Ag2ZnPbS4 (space group I-4)
functional: HSE06
average electron effective mass: 0.13 m_0

tetragonal MnBeZn₂O₄ (space group I-42m), uniaxial [110] strain of -2.4%, laterally clamped
functional: PBEsol
total magnetic moment per atom: 0.6 μB per atom

tetragonal K₂MoOF₅ (space group I4mm)
functional: PBEsol
remark: without LO-TO splitting
highest-frequency Γ mode without LO–TO splitting: 942 1/cm

trigonal AgAl₅ (space group P-3m1)
functional: r2SCAN
volume per atom: 16 Å3/atom

rhombohedral ordered Cs₁.₅Li₁.₅P (space group R-3m)
functional: SCAN0
calculated energy band gap: 2.8 eV

SrYCuS3 (space group Cmcm)
functional: LDA
formation enthalpy: -1.9 eV/atom

trigonal TiSi₃C₄ (space group P3m1)
functional: PBEsol
static k value: 15

orthorhombic ordered Mg₀.₂₅Cd₀.₇₅As₂ (space group C222)
functional: B1WC
calculated energy band gap: 1.3 eV

rhombohedral ordered In₀.₇₅Al₀.₂₅As₀.₇₅Sb₀.₂₅ (space group R3m)
functional: vdW-DF2
bulk modulus: 37 GPa

orthorhombic SrScAl₂ (space group Amm2)
functional: PBEsol
VRH Poisson's ratio: 0.216
polycrystalline longitudinal elastic wave velocity vl: 5.106 km s⁻¹
transverse sound velocity vt of the polycrystalline aggregate: 3.075 km s⁻¹
Debye temperature ΘD from the average sound velocity: 347.9 K

tetragonal TiPt₅P (space group P4/mmm), shear strain of +2.25% between the [110] and [001] directions
functional: PBEsol
frequency of the lowest Γ-point optical mode (negative values denote imaginary frequencies): 72.63 1/cm

cubic LiAgZnIn (space group F-43m)
functional: HSE12
volume per atom: 17 Å3/atom

monoclinic Hf₂SnSe₄Te₂ (space group C2/m)
functional: optB88-vdW
electronic density of states near the Fermi level (within about 0.4 eV): 0.337 states/eV per atom

trigonal BaLaZn₂Si₂ (space group P-3m1), +2% equibiaxial strain in (0001), other strain components zero
functional: r2SCAN
frequency of the lowest Γ-point optical mode (negative values denote imaginary frequencies): 69.64 1/cm

Cd2ZnSSe2 (space group P3m1)
functional: HSE03
volume per atom: 26 Å3/atom

tetragonal TiGe₃ (space group I4/mmm), lattice parameters set to TiGa₃ values
functional: PBEsol
electronic density of states near the Fermi level (within about 0.2 eV): 0.568 states/eV per atom
average electron speed at the Fermi level: 4.595 10⁵ m/s

tetragonal Si₅C (space group I-4m2), pressurized to 10 GPa
functional: PBEsol
volume per atom: 15 Å3/atom

rhombohedral CaCuZnAl (space group R3m)
functional: MS2
electronic density of states near the Fermi level (within about 0.2 eV): 0.410 states/eV per atom
average electron speed at the Fermi level: 6.906 10⁵ m/s

rhombohedral RbIBr₂ (space group R-3m)
functional: HSEsol
average electron effective mass: 0.68 m_0

monoclinic VTaGe₄ (space group C2/m)
functional: BEEF-vdW
electronic density of states near the Fermi level (within about 0.2 eV): 0.376 states/eV per atom

monoclinic ordered Ag₂AuTa₀.₅Nb₀.₅Se₁.₅S₂.₅ (space group Pm)
functional: r2SCAN
volume per atom: 28 Å3/atom

rhombohedral Ti₂GaN (space group R3m)
functional: PBEsol
polycrystalline longitudinal elastic wave velocity vl: 7.438 km s⁻¹
transverse sound velocity vt of the polycrystalline aggregate: 4.458 km s⁻¹
Debye temperature ΘD from the average sound velocity: 629.8 K

monoclinic ordered K₀.₅Na₀.₅ZrO₃ (space group Cm)
functional: r2SCAN
remark: doubtful: the cell and its end members may not have kept one structure
alloy formation enthalpy from the C2/m parent compounds KZrO₃ and NaZrO₃: 6.531 meV per atom

Mn5Fe (space group P-62m), +1.12% shear strain between [11-20] and [1-100]
functional: r2SCAN
mean NN distance: 2.424 Å
shortest Fe–neighbor distance in the first coordination shell: 2.420 Å
longest Fe–X distance (X = first-shell neighbor): 2.469 Å

monoclinic LiAgAl₂Te₃Se (space group Cm)
functional: LDA
calculated energy band gap: 0.8 eV

tetragonal HfSc₂Ru₃ (space group P4/mmm)
functional: MACE-MPA-0 (machine-learned potential)
isotropic shear modulus μ (Hill approximation): 72.99 GPa
Young's modulus (Voigt–Reuss–Hill average): 189.1 GPa
C11: 329.7 GPa
C12: 75.52 GPa
C13: 68.09 GPa
C33: 306.0 GPa

monoclinic Hg₂Sn₂BiAs₃ (space group C2)
functional: TASK
electronic density of states near the Fermi level (within about 0.4 eV): 0.062 states/eV per atom

tetragonal CsLiSe (space group P4/nmm)
functional: rSCAN
frequency of the lowest Γ-point optical mode (negative values denote imaginary frequencies): 54.73 1/cm

BaGa2B2O7 (space group R32)
functional: PBEsol+D3(BJ)
average electron effective mass: 0.58 m_0

MgAg2SnSe4 (space group P-42m)
functional: PBEsol
volume per atom: 27 Å3/atom

tetragonal Ga₂AlBP₄ (space group P-42m)
functional: PBEsol
volume per atom: 18 Å3/atom

trigonal Cu₃Co₄Ge₂ (space group P-3m1)
functional: PBEsol
total magnetic moment per atom: 0.2 μB per atom